The (001) surface of Ca2AgSi3 (Fmmm) (ending in half a plane of Ca over AgSi) was studied in DFT (r2SCAN), where its surface energy equals 1.28 J/m2.

Within DFT (r2SCAN), Sc2ZrN3(001) surface (Immm) (half a layer of ZrN termination above ScN) is found to have a surface energy of 2.21 J/m2.

Within r2SCAN+rVV10, BeSiSb2(110) surface (I-42d) (Sb termination above BeSi) is found to have a surface energy of 0.96 J/m2.

The (001) surface of stannite Cu2ZnSiTe4 (I-42m) (ending in half a plane of Cu over 2 Te) was studied in r2SCAN+rVV10, where its surface energy equals 0.52 J/m2.